Simulation summary

Mg$_{2}$Au [Pnma, No. 62] was studied in DFT (r2SCAN) (remark: metallic, and in good metals electrons carry most of the heat), where its Pugh's ratio B/G equals 2.75, its v$_{l}$ equals 3.60 km/s, its transverse sound velocity equals 1.78 km/s, its mean sound speed equals 2.00 km/s, its T$_{Debye}$ equals 223 K and its glass limit of κ$_{lat}$ equals 0.56 W/(m·K).
Sr3Fe2N4 [Pnna] was studied in DFT (r2SCAN), where its magnetic moment equals 0.00 μB per atom.
Within DFT (r2SCAN), Tl$_{3}$PbZn$_{2}$F$_{9}$ [P$\bar{3}$m1, No. 164] is found to have a calculated bandgap energy of 3.92 eV.
SrV4O8 [C2/m] was studied in r2SCAN+U, where its elastic constant C$_{46}$ equals 2.7 GPa.
Within r2SCAN+rVV10, Sc$_{5}$In$_{2}$Bi$_{2}$ [Cmce, No. 64] is found to have an enthalpy of formation of -0.68 eV per atom.
Within r2SCAN+rVV10, NaIn2PaSe4 [P2/m] is found to have an electron effective mass m$_{e}$* at 2° to [101] of 2.4 m₀, an electron m* (∥ b) of 4.0 m₀ and an electron effective mass m$_{e}$* at 9° to [10$\bar{1}$] of 19 m₀.
Within DFT (r2SCAN), Y$_{2}$Au$_{3}$Sn$_{2}$ [R$\bar{3}$m, No. 166] is found to have an optical reflectivity R at 450 nm of 56 %, an optical reflectivity R at 550 nm of 59 %, an optical reflectivity R at 633 nm of 60 % and an optical reflectivity R at 650 nm of 59 %.
Mg$_{2}$CdBr$_{6}$·12H$_{2}$O [R$\bar{3}$, No. 148] was studied in r2SCAN+rVV10, where its volume per atom equals 11.9 A^3/atom.
Within r2SCAN+rVV10, Ba$_{4}$SnS$_{5}$ [I4, No. 79] is found to have a G of 20.4 GPa, a modulus of elasticity in tension of 52.9 GPa, a transverse contraction ratio of 0.30, a density of 4.39 g cm⁻³, a bulk modulus −V(∂P/∂V) of 43.6 GPa and a Ranganathan–Ostoja-Starzewski anisotropy index of 2.0.
FrRb$_{2}$Sb [Fm$\bar{3}$m, No. 225] was studied in r2SCAN+rVV10, where its E(VB) − E(VB−1) equals 0.00 eV.
C$_{13}$H$_{11}$ClCuN$_{3}$ [Cmc2$_{1}$, No. 36] was studied in hybrid DFT (HSE06), where its calculated bandgap energy equals 2.47 eV.
Zr$_{3}$PdPtAuZn$_{3}$ [P$\bar{6}$, No. 174] was studied in DFT (r2SCAN), where its interband ε$_{2}$ at 3 eV equals 12 and its interband ε$_{2}$ at 5 eV equals 9.1.
Within r2SCAN+rVV10, Pr3RuI3 [P21/m] is found to have a total DOS at the Fermi energy calculated with SOC of 0.10 per eV per atom.
Within r2SCAN+U, dittmarite-type KNiPO$_{4}$·H$_{2}$O is found to have a phosphorus electric field gradient (V$_{zz}$) of -2.74 ×10²¹ V/m² and an asymmetry parameter of the electric field gradient at P of 0.68.
Within DFT (r2SCAN), Pd$_{6}$AgGa [P4/mmm, No. 123] is found to have a per-atom electron population of the occupied Ga(4p) states of 2.0 and a band center ε_4p − E$_{F}$ of occupied Ga states of -3.92 eV.
Within DFT (r2SCAN), MnNiGa$_{2}$ [P4/mmm, No. 123] is found to have a CIE L* of 75, a color coordinate a* of -1, a color parameter b* of 4 and a C* (CIELAB color) of 5.